Computed values

monoclinic Ba₂SrSnSe₄ (P2/m) was studied in r2SCAN+rVV10, where its mean Bader charge (Ba) equals 1.42 e, its mean Bader charge (Sr) equals 1.51 e, its mean Bader charge (Sn) equals 0.95 e and its mean Bader charge (Se) equals -1.32 e.